First-principles data

With r2SCAN+rVV10, we obtain for the reaction O-H* + B2H6 → O-B2H5* + H2 on amorphous Al2O3 with 7.2 OH per 100 Å² of surface (in-plane cell area 1.11 nm²) (remark: one patch of a glass that a learned potential made; other bonds change too; the slab has a lower form) an atoms-in-molecules (AIM) charge of the reacting B atom at the transition state of 2.09 e.

With r2SCAN+rVV10, we obtain for the etch step ClF3(g) → ClF2 (near the surface, with no covalent bond to it) + F (on 1 B), where the ClF2 is held as an anion (ClF3 breaking its Cl-F bond) on monolayer h-BN (1.35 nm² cell) (remark: charges from the smooth valence density) a Bader effective charge of the reacting B atom at the reaction's saddle point of 2.31 e, a Bader effective charge of the reacting N atom at the reaction's saddle point of -2.26 e, a Bader effective charge of the reacting Cl atom at the reaction's saddle point of 0.84 e and a Bader effective charge of the reacting F atom at the reaction's saddle point of -0.52 e.

Calculations on the reaction O-BCl2* + NH3 → O-BCl(NH2)* + HCl (co-reactant's ligand exchange; following O-H* + BCl3 → O-BCl2* + HCl; the grafted B is bonded to one O of the surface) on low-cristobalite SiO2(101) with 4.9 single silanol groups per square nanometre (in-plane supercell area 1.63 nm²) with r2SCAN+rVV10 yield a Bader partial charge of the reacting boron atom at the transition state of 2.31 e, a Bader partial charge of the reacting chlorine atom at the transition state of -0.74 e, a Bader partial charge of the reacting nitrogen atom at the transition state of -1.41 e and a Bader partial charge of the reacting hydrogen atom at the transition state of 0.51 e.

With r2SCAN+rVV10, we obtain for the reaction F* + BF2* → BF3 (ligand's removal by a reducing agent's fragment; following BF3 → BF2* + F*; the grafted B is bonded to two W of the surface) on pristine W(110) surface (in-plane supercell area 1.13 nm²) a Bader partial charge of the reacting boron atom at the transition state of 1.36 e.

With r2SCAN+rVV10, we obtain for the reaction F* + BF2* → BF3 (ligand's removal by a reducing agent's fragment; following BF3 → BF2* + F*; the grafted B is bonded to one Ru of the surface) on pristine Ru(0001) surface (in-plane supercell area 1.01 nm²) a Bader partial charge of the reacting boron atom at the transition state of 1.65 e.